RPBE//rev-vdW-DF2 predicts that MoF4 on Mo(110) (remark: the same calculation in rev-vdW-DF2 missed its lab check) has a chemisorption or physisorption energy (negative if bound) of -2.77 eV and a formation energy relative to Mo(s), HF(g) and H2(g) of -2.80 eV.
rev-vdW-DF2 predicts that adsorbed PF3 on Rh(111) with preadsorbed O at 6.0 atoms/nm² (slab area 1.01 × 10⁻¹⁴ cm² per cell) (remark: this method missed its lab check on clean surfaces) has a chemisorption or physisorption energy (negative if bound) of -1.74 eV and a change in adsorbate binding energy from the clean surface (positive = weakened, negative = strengthened) of 0.07 eV.
rev-vdW-DF2//r2SCAN+rVV10 predicts that AlMe3 adsorbed on β-Si3N4(0001) with 6.0 Si-H and 6.0 NH per nm² (molecularly adsorbed at 0.67 per nm²) (remark: not checked against measurements; counts from the monomer, though the vapour can be largely dimers) has an E_slab+ads − E_slab − E_ads,free of -0.87 eV.
RPA+rSE@PBEsol//r2SCAN+rVV10 gives TiCl4 precursor or reactant on a fluorinated monoclinic HfO2(-111) surface with 18.3 fluorine atoms per nm² (molecularly adsorbed at 0.76 per nm²) (remark: not checked against measurements; partly dissociated, with a bond stretched by over 18%; the surface is metastable, as it has a lower form; a bond of the surface opens) an E_slab+ads − E_slab − E_ads,free of -1.23 eV.
r2SCAN+rVV10//rev-vdW-DF2 gives CH2NCCH adsorbed on Ni/Si-terminated NiSi(111) (remark: the same calculation in rev-vdW-DF2 missed its lab check) a chemisorption or physisorption energy (negative if bound) of -4.25 eV and a formation energy referenced to gas-phase CH4, NH3 and H2 of 3.78 eV.
r2SCAN+rVV10 predicts that Ta(NtBu)(NMe2)3 adsorbed on α-cristobalite SiO2(101) with 4.9 single silanols per nm² (molecularly adsorbed at 0.61 per nm²) (remark: this method missed its lab check; at best metastable, as a reacted form is lower in r2SCAN+rVV10) has an E_slab+ads − E_slab − E_ads,free of -1.18 eV.
rev-vdW-DF2//r2SCAN+rVV10 predicts that ZnMe2 adsorbed on Si(100)-(2×1), with one OH and one H on each dimer, and every OH on the same side of the row (coverage 0.85 per nm², intact) (remark: not checked against measurements) has an E_slab+ads − E_slab − E_ads,free of -0.43 eV.
RPBE//rev-vdW-DF2 gives atomic F adsorbed on Al-terminated θ-CuAl2(001) precovered with 10.9 F per nm² (slab area 1.46 × 10⁻¹⁴ cm² per cell) (remark: the same calculation in rev-vdW-DF2 missed its lab check on clean surfaces; the surface itself rearranges; the layer has a lower arrangement that the search missed; the search may have missed a lower arrangement of the layer; may include a further rebuilding of the surface) a chemisorption or physisorption energy (negative if bound) of -5.79 eV and a change in adsorbate binding energy from the clean surface (positive = weakened, negative = strengthened) of -0.55 eV.
r2SCAN+rVV10 in VASP gives hydroxylated α-Al2O3(0001) (15.3 bridging OH per nm²) with adsorbed ZrF4 (molecularly adsorbed at 0.73 per nm²) (remark: not checked against measurements) an E_slab+ads − E_slab − E_ads,free of -2.40 eV.
optB88-vdW//rev-vdW-DF2 predicts that atomic Cl adsorbed on Si-terminated CoSi2(111) precovered with 16.1 Si per nm² (slab area 1.12 × 10⁻¹⁴ cm² per cell) (remark: the same calculation in rev-vdW-DF2 missed its lab check on clean surfaces) has a chemisorption or physisorption energy (negative if bound) of -3.54 eV and a change in adsorbate binding energy from the clean surface (positive = weakened, negative = strengthened) of -0.38 eV.
vdW-DF2 gives thiophene adsorbed on TiN(111), with a full layer of O in the places of the next N (molecularly adsorbed at 1.08 per nm²) (remark: not checked against measurements; an idealized termination) an E_slab+ads − E_slab − E_ads,free of -0.43 eV.
optB88-vdW//rev-vdW-DF2 predicts that SiHBr3 adsorbed on Si-terminated tetragonal MoSi2(112) (remark: the same calculation in rev-vdW-DF2 missed its lab check) has a chemisorption or physisorption energy (negative if bound) of -0.62 eV and a formation energy referenced to gas-phase HBr, SiH4 and H2 of -2.98 eV.
ωB97M-V//r2SCAN+rVV10 predicts that pyridine adsorbed on Ge(100)-(2×1), with one H on each dimer atom (molecularly adsorbed at 0.78 per nm²) (remark: not checked against measurements) has an E_slab+ads − E_slab − E_ads,free of -0.36 eV.
rev-vdW-DF2 predicts that SiH3Cl on p(2×2)-O/Ru(0001), 0.25 ML O in hcp hollows (molecularly adsorbed at 0.99 per nm²) (remark: not checked against measurements; at best metastable, as a reacted form is lower in r2SCAN+rVV10) has an E_slab+ads − E_slab − E_ads,free of -0.68 eV.
RPBE predicts that H2S on unpassivated, bare Au(111) (molecularly adsorbed at 0.86 per nm²) (remark: the same calculation in r2SCAN+rVV10 missed its lab check; the real surface's reconstruction is left out) has an E_slab+ads − E_slab − E_ads,free of -0.02 eV.
r2SCAN+rVV10//rev-vdW-DF2 gives a CH3CH2CH3 adsorbate on γ-phase TiAl(110) with Al termination (remark: the same calculation in rev-vdW-DF2 missed its lab check; the slab's lower magnetic state isn't used) a chemisorption or physisorption energy (negative if bound) of -0.26 eV and a ΔE_form (ref. CH4(g) and H2(g)) of 1.25 eV.